Q: What does r2SCAN ΔSCF on r2SCAN+rVV10 geometries give for a surface W atom (bonded to 10 W, and to F of the adsorbate; 0.1 Å above the adsorbate-free surface's top heavy atom; one of 2 alike) beside adsorbed atomic F on bare W(110) surface (surface coverage 0.88 nm⁻²) (remark: its lab check passed, but had no case like this)?
A: The Fermi-referenced W 4f7/2 XPS binding energy calibrated to a single measured peak is 31.42 eV, the W 4f7/2 binding energy shift relative to the substrate peak is 0.03 eV, the W 4f7/2 core-level shift excluding final-state screening, relative to the same line of the substrate is 0.19 eV and the ΔBE_final(W 4f7/2) vs. substrate peak is -0.16 eV.

Q: What does r2SCAN+rVV10 give for single Hf atom on freestanding 1H-WSe2 monolayer with one Se vacancy in the top Se layer (adsorption geometry, approach from the underside)?
A: The q_Bader(Hf) is 0.97 e, the Hirshfeld moment on Hf is 2.07 μ_B, the spin moment of the whole cell (N↑ − N↓) is 4 μ_B, the nearest-neighbor Hf–Se distance is 2.61 angstrom and the nearest-neighbor Hf–W distance is 3.40 angstrom.

Task: estimate the r2SCAN with semicore states result for a Zn atom (bonded to 4 O at 1.97 to 2.02 Å) in a-InGaZnO4 (low density, 4.75 g/cc) (defect-free, melt-quenched sample 5) (remark: such values missed their lab check; a learned potential made the glass).
Answer: electric quadrupole interaction constant C_Q(⁶⁷Zn) 30.9 MHz

Task: estimate the RPBE result for a single Ru adatom on the Co(0001) surface alloy with 25 at.% Zn in the outermost layer (remark: the added element's arrangement is assumed).
Answer: shortest distance to an Co atom at the most stable adsorption site 2.38 angstrom, adatom height at the lowest-energy site, relative to the outermost atom of the clean surface 1.43 angstrom, QTAIM (Bader) charge at the minimum-energy site -0.15 e and adatom local spin magnetic moment, magnitude, by Hirshfeld analysis at the energetically most favorable site 2.10 μ_B

Q: What does r2SCAN+rVV10 give for the reaction N-H* + N-AlMe(OiPr)* → (N)2Al(OiPr)* + CH4 (later ligand exchange; following N-H* + AlMe2(OiPr) → N-AlMe(OiPr)* + CH4; the grafted Al is bonded to one N and one NH2 of the surface) on AlN(10-10), with one NH2 on each top Al and one H on each top N (0.93 nm² cell)?
A: The change in activation barrier due to zero-point energy is -0.12 eV.

Q: What does PBEsol on r2SCAN+rVV10 geometries give for an isolated slab with 8 metal-atom layers built from bulk ferroelectric Pca21 HfO2 in the (101) orientation (c as the polar axis, biaxial strain of -1.5%, no adsorbates, positive and negative faces defined by the unrelaxed slab's polarization) (remark: not checked against measurements)?
A: The energy of the equally strained parent crystal relative to the unstrained bulk monoclinic (P21/c) phase is 79.7 meV per cation.

Task: estimate the HSE06-D3//r2SCAN+rVV10 result for CH4 adsorbed on hydroxylated bixbyite In2O3(111), with 3.4 bridging OH per nm² (coverage 0.56 per nm², intact) (remark: not checked against measurements).
Answer: E_slab+ads − E_slab − E_ads,free -0.29 eV

Task: estimate the hybrid DFT (HSE06) result for a H interstitial defect (H_i) in trigonal LiNbO3 (remark: a lower state may be missing; the carriers may be the host's own; a charge may not be stable; not checked against measurements).
Answer: q_min (lowest stable charge state) -1 e

Q: What does optB88-vdW//rev-vdW-DF2 give for the Ti(NH3)* → Ti* + NH3* step on nitrogen/titanium-terminated TiN(100) (remark: this method puts whole depositions too far uphill)?
A: The surface reaction energy ΔE, each adsorbate in its own cell is 0.21 eV.

Task: estimate the optB88-vdW//rev-vdW-DF2 result for the MoO2Br2 adsorbate on Mo(110) (remark: the same calculation in rev-vdW-DF2 missed its lab check).
Answer: chemisorption or physisorption energy (negative if bound) -5.37 eV and E_f (vs. Mo(s), HBr(g), H2O(g), H2(g)) -6.35 eV

Task: estimate the harmonic transition-state theory on optB88-vdW//rev-vdW-DF2 result for N2H4* → 2 NH2* on O-precovered Ru(0001) (11.8 O/nm²) (slab cell with a surface area of 1.02 nm²) (remark: the same calculation in rev-vdW-DF2 missed its lab check on clean surfaces' barriers; the layer rearranges into a higher form than its reference, and a lower one may exist).
Answer: log10 of the forward rate constant in s⁻¹ at 200 °C 3.5, log10 of the forward rate constant in s⁻¹ at 300 °C 5.1, log10 of the forward rate constant in s⁻¹ at 400 °C 6.2 and log10 of the backward rate constant in site⁻¹ s⁻¹ at 300 °C and unit coverages -1.2

Q: What does harmonic transition-state theory on r2SCAN+rVV10//rev-vdW-DF2 give for the decomposition of surface-bound SiCl2N(CH3)2 to surface-bound N(CH3)2 and SiCl2 on silicon-terminated TaSi2(10-12) (remark: the same calculation in rev-vdW-DF2 missed its lab check on barriers; the barrier may be far too high, as the path may not begin at the reactant's lowest pose)?
A: The log10 of the forward rate constant in s⁻¹ at 200 °C is 3.4, the log10 of the forward rate constant in s⁻¹ at 300 °C is 5.1, the log10 of the forward rate constant in s⁻¹ at 400 °C is 6.3 and the log10 of the backward rate constant in site⁻¹ s⁻¹ at 300 °C and unit coverages is 7.3.

Q: What does DFT (r2SCAN) give for V_O near the a-SiO2/a-InGaZnO4 interface (5.5 Å into the amorphous SiO2 from interface 1, total charge +1, reaction: among the atoms of Si-H-Si, a step that breaks O-Si and Si-H and forms In-O, O-H and Si-Si) (remark: one path at one site in one model; a more direct path may be much lower; not checked against measurements)?
A: The forward reaction barrier is 5.15 eV and the activation energy for the reverse reaction, Ea,r is 3.62 eV.

Q: What does DFT-LDA give for perovskite-phase GdScO3 (epitaxial (001) film at -1% misfit strain, P21/m symmetry, apc ≤ bpc, single-domain state at 0 K, strain held fixed) (remark: not checked against measurements)?
A: The mean static dielectric constant ε0 is 23.7, the out-of-plane static κ is 24.6, the total (electronic + ionic) dielectric constant along a is 21.2, the static permittivity in the b direction is 25.4 and the total (ionic + electronic) dielectric constant in the c direction is 24.5.

Task: estimate the DFT (r2SCAN) result for substitutional Re (Re_Si) in Si-I (energetically preferred configuration in each charge state).
Answer: elastic dipole P at charge +1, Fermi level at the valence band maximum, with Pij = P δij (positive for expansion of the host) 2.0 eV

Q: What does a collision-limit estimate on CCSD(T)//PBE0-D3(BJ) give for the gas-phase reaction NI3 → NI2 + I (remark: not checked against measurements)?
A: The log₁₀ of the upper-bound high-pressure-limit rate coefficient in s⁻¹ at 200 °C is 5.7, the log₁₀ of the upper-bound high-pressure-limit rate coefficient in s⁻¹ at 300 °C is 7.6 and the log₁₀ of the upper-bound high-pressure-limit rate coefficient in s⁻¹ at 400 °C is 9.0.

Q: What does ωB97M-V/SMD//B3LYP-D4 give for Ge-H bond scission by HF in GeH(GeH3)2-H (a Ge model cluster) in water (no further explicit waters, etchant at 1 mol/L, direct path with no adduct) (remark: this method missed its lab check; the change with temperature is unreliable; ωB97M-V's barriers for Ge and SiGe are far above those from measured etch rates)?
A: The effective activation Gibbs energy at 80 °C (maximum rise above the lowest preceding minimum, reactants included) is 174.9 kJ/mol and the per-bond log10 TST rate (rate in s⁻¹) for 1 M etchant at T = 80 °C is -13.0.

Q: What does rev-vdW-DF2 give for SiH2F adsorbed on CsCl-type RuSi(110) with Ru/Si termination?
A: The sum of net atomic Bader charges over the adsorbate is 0.10 e, the Δφ on adsorption at 0.97 nm² per adsorbate is 0.17 eV and the ω_max of the adsorbate (harmonic) is 2126 cm⁻¹.

Task: estimate the r2SCAN+rVV10 result for a 180° wall with an (110) wall plane in the polar o-phase (Pca2_1) of Hf0.75Zr0.25O2 (with the tetragonal pattern kept and the polar layers in register, cations ordered with one Zr in each 12-atom cell) (remark: not checked against measurements; the cell's two walls differ).
Answer: domain wall energy 368.8 mJ/m², barrier to translate the whole wall by one step with each O remaining in its original cation tetrahedron 63.4 mJ/m² and electric field at which the rigid-wall migration barrier vanishes at 0 K, with oxygen staying inside its cation tetrahedron 3.9 MV/cm

Q: What does ωB97X-D3(BJ) give for gaseous BMe(OiPr)⁻ (singlet, anion of: isopropoxo(methyl)boron)?
A: The B–C distance (center to ligand) is 1.617 angstrom, the B-O internuclear distance is 1.403 angstrom and the bond angle ∠(C–B–O) is 107 °.

Task: estimate the RPBE//r2SCAN+rVV10 result for the reaction In(CH3)3(g) + H* → In(CH3)2* + CH4(g) (exchange with a surface group; the molecule's C atom bonds to the surface group's H atom, and the rest of the molecule stays on the surface) at a surface Ga atom on GaN(0001):H (0.75 ML H coverage, 1.05 nm² surface cell) (remark: not checked against measurements; other bonds change too; the product isn't quite the equation's).
Answer: reverse barrier from the adsorbed products 1.15 eV

Task: estimate the DFT (r2SCAN) result for interstitial Ru diffusion in Ti2N [P4_2/mnm].
Answer: μ(Ru) in the lowest-energy state 0.0 μ_B, defect relaxation volume in the ground state 15.1 Å3 and shortest Ru–Ti interatomic distance in the most stable configuration 2.04 angstrom

Task: estimate the r2SCAN+rVV10 result for polar orthorhombic (Pca21) Hf0.5Zr0.5O2 with Ti on 6.25% of the cation sites ((111) film at -1% biaxial strain, one quasi-random Hf15Zr15Ti2O64 cell).
Answer: average Bader charge of Ti 2.36 e, average Bader charge of Hf 2.73 e, average Bader charge of Zr 2.69 e and average Bader charge of O -1.34 e

Task: estimate the PBEsol ΔSCF on HSE06 geometries result for an Al atom (bonded to 4 O at 1.77 to 1.81 Å; 5.6 Å into the amorphous Al2O3 from the interface) in a stack of ZnO(11-20) with an amorphous Al2O3 overlayer (remark: atoms' shifts narrowly missed their lab check; one small model of the interface; the frozen core made Al's shifts 12% off in test molecules).
Answer: Al 2p XPS peak shift towards higher binding energy from the average position inside the amorphous Al2O3 0.34 eV, initial-state (IS) term of the Al 2p core-level shift (CLS) with the mean line inside the amorphous Al2O3 taken as zero 0.31 eV and core-hole screening contribution to the Al 2p shift with respect to the average line in the interior of the amorphous Al2O3 0.03 eV